DFT results

DFT (LDA) predicts that a 2D sheet of monoclinic SnGeS₃ [P2₁/c] (2 layers thick) has an electron affinity of 3.94 eV.
r²SCAN+rVV10 predicts that the (010) surface of ZnBi2O4 [C2/m] (3.4 Å film) has an electron affinity of 3.51 eV.
WC predicts that the (11-20) surface of LiBa2AgP2 [P-6m2] (6.7 Å film) has an electron affinity of 2.29 eV.
DFT-HSE06 predicts that the (11-20) surface of NaGdSe2 [R-3m] (6.2 Å film) has an electron affinity of 2.86 eV.
EV93 predicts that the monoclinic RbO₃(001) surface [P2₁/c] (11.2-Å-thick slab) has an electron affinity of 2.93 eV.
DFT-r2SCAN gives a 2D sheet of orthorhombic ZnSn₂O₃ [Pmn2₁] (1 monolayer) an electron affinity of 2.98 eV.
DFT-PBEsol predicts that a 2D sheet of SnGeSe₂ has an electron affinity of 3.53 eV.
N12 predicts that a film with its surfaces parallel to the (11-20) planes of Y₂CF₂ (≈7-Å-thick layer with the outermost Y substituted by Sc, indices in the ordered crystal's lattice basis) has an electron affinity of 2.00 eV.
MS1 predicts that the monoclinic GaZnCuSe₃(010) surface [Cm] (4.0-Å-thick slab) has an electron affinity of 3.38 eV.
DFT-HSE06 gives the (100) surface of ScIn3GaN5 [Imm2] (5.2 Å film) (remark: doubtful: the cells may differ in a second way, such as a distortion that only some of them made, so their differences needn't come from the stated change) an electron affinity of 4.18 eV.
mBEEF gives the (100) surface of ZrSnS4 [P21] (18.7 Å film) an electron affinity of 6.06 eV.
DFT-r2SCAN predicts that the orthorhombic NbYN₂O(010) surface [Pmc2₁] (6.2-Å-thick slab) has an electron affinity of 3.64 eV.
rMS-RPBEl gives a 2D sheet of orthorhombic CaO₄Cl₂ [Ccce] (2 layers thick) an electron affinity of 1.09 eV.
DFT-PBEsol predicts that the (100) surface of BaSr2O3 [Immm] (7.4 Å film) has an electron affinity of 1.14 eV.
DFT-r2SCAN predicts that a film with its surfaces parallel to the (100) planes of Cu₂Ba₂O₃ (≈13-Å-thick layer with the outermost Ba substituted by Pb, indices in the ordered crystal's lattice basis) has an electron affinity of 3.11 eV.
MS-PBEl predicts that the tetragonal InCa₄Sb(101) surface [P4/mmm] (12.9-Å-thick slab) has an electron affinity of 2.22 eV.
HISS predicts that the monoclinic MnTiO₄(001) surface [P2/c] (7.3-Å-thick slab) (remark: not the ground state) has an electron affinity of 5.79 eV.
HSEsol predicts that the orthorhombic perovskite ZnGeO₃(001) surface (5.0-Å-thick slab) has an electron affinity of 4.41 eV.
DFT-r2SCAN predicts that the orthorhombic CsCNSe(100) surface [Pnma] (4.0-Å-thick slab) has an electron affinity of 1.29 eV.
MS-B86bl gives the (010) surface of Ag2HgGeSSe3 [Cm] (4.1 Å film) an electron affinity of 3.70 eV.
DFT-r2SCAN gives the trigonal ZnCdMg₂Se₄(11-20) surface [P3m1] (4.2-Å-thick slab) an electron affinity of 3.21 eV.
HISS gives a Nb_{Zr} center in a sheet of ZrHf₂S₄Se₂ (1 of 4 replaced) an electron affinity of 5.12 eV.
rev-vdW-DF2 gives a 2D sheet of trigonal TlBeSbCl₆ [P3] (1 monolayer) (remark: doubtful) an electron affinity of 2.12 eV.
DFT-HSE06 predicts that the orthorhombic Ba₂Si(001) surface [Pnma] (10.0-Å-thick slab) has an electron affinity of 1.74 eV.